Calculated properties

r2SCAN run on SiTi₅ in Cmmm, orthorhombic, (1 0 0) surface, 9.8 Å thick layer finished: work function = 3.9 eV
r2SCAN run on Al₅Ru in I4/mcm, tetragonal, neutral aluminum self-interstitial (Alᵢ), 24-atom supercell finished: near-Fermi-level density of states (DOS, window half-width ≈ 0.4 eV) = 0.373 states/eV per atom
r2SCAN run on CoNi2Au3Sn6 in C2/m, (100) surface, 12.7 Å film finished: surface formation energy = 1.2 J m-2
PBEsol run on Sc3S4 in I4/mmm, neutral S vacancy (4-fold site), 35-atom cell finished: near-Fermi-level density of states (DOS, window half-width ≈ 0.4 eV) = 0.403 states/eV per atom
LDA run on AgHfZn₁₄ in Amm2, orthorhombic, neutral zinc vacancy (VZn) (next to 14 Zn), 32-atom simulation cell, with respect to the elemental phases (remark: doubtful: it includes the strain energy of another functional's geometry) finished: formation enthalpy = 0.4 eV
rev-vdW-DF2 run on SSb₂Se₂ in R3̄m, rhombohedral finished: lowest zone-center optical phonon frequency (negative if imaginary) = 50.20 cm^-1
rev-vdW-DF2 run on Y5Pd4In in P4/mmm, (101) surface, 3.4 Å film finished: work function = 3.5 eV
HSE06 run on Al₄CuNi₂ in I4/mmm, tetragonal finished: near-Fermi-level density of states (DOS, window half-width ≈ 0.4 eV) = 0.294 states/eV per atom
r2SCAN run on Ir6Zn5Ge in Cmmm, neutral Zn vacancy (site 2 of 3), 36-atom cell finished: average outward displacement of the defect's nearest neighbors = -0.041 Å, max. displacement of host atoms = 0.065 Å
MS-PBEl run on Ba₄OZn in Cmcm, orthorhombic, (1 0 0) surface, 10.2 Å thick layer (remark: doubtful: it includes the strain energy of another functional's geometry) finished: surface formation energy = 0.2 J m-2
HSE06 run on Co₂MnTa in Fm3̄m, cubic, (1 1 0) surface, 4.2 Å thick layer (remark: doubtful: the result may owe much to the strain of another method's geometry) finished: work function = 4.6 eV
MS-B86bl run on Sb₂SeSnTe₄ in P1, triclinic (remark: doubtful: it includes the strain energy of another functional's geometry) finished: formation energy per atom = -0.1 eV atom⁻¹
LDA run on Co9B2Si4 in I-42m, neutral Co vacancy (12-fold site), 30-atom cell finished: near-Fermi-level density of states (DOS, window half-width ≈ 0.4 eV) = 0.855 states/eV per atom, spin polarisation of the electronic states near the Fermi level = -18.18 %, net μ_spin per cell = 5.511 Bohr magnetons, largest atomic spin magnetic moment = 0.557 Bohr magnetons
MACE-MPA-0 (machine-learned potential) run on AgLiO₄S in I4̄, tetragonal finished: lowest zone-center optical phonon frequency (negative if imaginary) = 68.67 cm^-1
WC run on CCsNSe in Pnma, orthorhombic, (0 1 0) surface, 15.9 Å thick layer (remark: doubtful: it includes the strain energy of another functional's geometry) finished: surface formation energy = 0.1 J m-2
LDA run on Mg₃Zr₄ in I4/mmm, tetragonal, (1 0 1) surface, 9.1 Å thick layer finished: work function = 3.7 eV
r2SCAN run on C₂N₅Nb₂W₅ in P6̄m2, hexagonal, phosphorus-for-nitrogen substitution (PN) (site 3 of 3), 20% P-doped finished: unit cell dimension a = 2.950 Å, cell length c = 20.46 Å, mean distance between the dopant and its 6 nearest neighbours = 2.412 Å, relative change in volume per atom = 5.373 %
PBEsol run on K5H3F2 in C2/m (remark: doubtful) finished: mh* (harmonic average over directions) = 1.777 m0
r2SCAN run on GeSiO4 in P-421m, (001) surface, 16.8 Å film finished: electron affinity (EA) = 5.0 eV
MACE-MPA-0 (machine-learned potential) run on CaGeO₆Se in P312, trigonal finished: bulk modulus = 114 GPa
HSE06 run on cubic O₇V₂Zr in Pa3̄, cubic, iridium-for-zirconium substitution (Ir(Zr)), 1 in every 4 substituted finished: energy of substitution = 9.5 eV
HISS run on ordered VPtS₀.₅Se₃.₅ in Pm, monoclinic finished: largest atomic spin magnetic moment = 1.379 Bohr magnetons
HSE06 run on B₆Y in Pm3̄m, cubic, potassium-for-yttrium substitution (KY), 1 in every 4 substituted (remark: doubtful) finished: energy of substitution = 1.3 eV
r2SCAN run on HfPtS₆Sn, antimony-for-platinum substitution (SbPt) in a sheet, 1 in every 4 substituted finished: energy of substitution = 0.9 eV
HSE06 run on Sc2PdAg in P4/mmm, (110) surface, 7.0 Å film (remark: doubtful: it includes the strain energy of another functional's geometry) finished: surface formation energy = 1.2 J m-2
r2SCAN run on CuPt₃, (110)-cut slab, film thickness ~10 Å, {100}-oriented with respect to the parent cubic axes, Ti in place of the outermost Pt finished: work function = 4.0 eV
HSE06 run on L12 Cu₃Zn, (1 1 1) surface, 8.4 Å thick layer finished: work function = 4.7 eV
BEEF-vdW run on Al₅Fe₄Ni in P4/mmm, tetragonal, (1 1 0) surface, 8.1 Å thick layer finished: work function = 4.8 eV
r2SCAN run on BiLa₆Sn in P4/mmm, tetragonal, neutral tin antisite on the bismuth site (SnBi), 32-atom simulation cell, with respect to the elemental phases finished: formation enthalpy = 0.2 eV
HSE06 run on Cu₂MgY in Fm3̄m, cubic, (1 1 0) surface, 9.3 Å thick layer (remark: doubtful: it includes the strain energy of another functional's geometry) finished: surface formation energy = 1.1 J m-2
rVV10 run on S₂Sn in R3̄m, rhombohedral, nanosheet, thickness of 2 layers finished: ionization energy = 6.9 eV [experiment: S2Sn (P-3m1): ionisation energy = 6.44 eV (single crystal, 300 K, slight surface contamination, possible band bending, XPS)]
v2-sregTM run on AsP in P3m1, trigonal, nanosheet, 1-layer-thick film (remark: doubtful) finished: ionization energy = 6.3 eV